Computed values

formula	space group	system	functional	frequency ω at which the normalized cumulative κ_L of 100 nm grains reaches 50% [cm⁻¹]	frequency ω at which the normalized cumulative κ_L of 100 nm grains reaches 90% [cm⁻¹]
PtS2	R-3m	300 K	r2SCAN+rVV10	96	153
pyrochlore NaO3Sb	-	300 K	r²SCAN	80	323
defect chalcopyrite Al2CdTe4	-	300 K	r2SCAN+rVV10	36	93
Ga4MnSe8Zn	P-4	600 K	r2SCAN+rVV10	44	85
CdF8Li2Zr	I-4	300 K	r²SCAN	56	215
MnAs2O6	P-31m	at 600 K	r2SCAN+U	118	418
BiCrO6Ti	P42nm	300 K	r2SCAN+U	91	269
FFeO3Te	P21/c	300 K	r2SCAN+U	64	223
Ca3SF3	R-3	at 300 K	r²SCAN	86	205
Mg2O8Se3	C2/c	300 K	r²SCAN	58	267
Ag3As2K3	R-3m	300 K	r2SCAN+rVV10	38	124
LaMnN2	Pmmn	600 K	r²SCAN	111	488
O4PdS	P42/m	600 K	r²SCAN	85	186
SrYCuS3	Pnma	at 300 K	r²SCAN	67	151
BiIrO8Sc2	Cmmm	600 K	r²SCAN	94	257
Ag2BeSe4Sn	I-4	300 K	r2SCAN+rVV10	36	87
YSAG (Al3O12Sc2Y3)	-	600 K	r²SCAN	65	330
SrMoSbO6	P-31c	at 300 K	r2SCAN+U	65	220
In2Te4V	P-3m1	600 K	r2SCAN+rVV10	42	76
AgAs2Cs4Cu	C2/m	300 K	r2SCAN+rVV10	28	66
Li4N2Sr	I41/amd	600 K	r²SCAN	159	438
Mg3HgS4	P-43m	at 300 K	r²SCAN	105	176
SrCu3O4	Cmmm	at 300 K	r²SCAN	106	264
Ag2SiSnTe4	Fmm2	300 K	r2SCAN+rVV10	29	95
As4CdIn4S	R3m	300 K	r2SCAN+rVV10	50	110
pyrite N2Pt	-	600 K	r²SCAN	145	533
IrSe2F	C2/m	at 300 K	r²SCAN	71	136
Ca3Zn3Te2O12	Ia-3d	at 600 K	r²SCAN	53	136
GeAs	R3m	at 300 K	r2SCAN+rVV10	77	120
low-temperature libethenite (Cu2HO5P)	-	300 K	r²SCAN	64	319
Ga2NiTe4	P1	600 K	r2SCAN+rVV10	38	68
CsZn2(BO3)Cl2	R32	at 300 K	r²SCAN	53	186